Calculated properties

crystal	symmetry	method	states at the Fermi level per eV per atom of its element (Nb 4d)	states at the Fermi level per eV per atom of its element (Fe 3d)	states at the Fermi level per eV per atom of its element (B 2p)
Nb₂FeB₂	Cmmm, #65	r²SCAN	0.35	0.73	0.051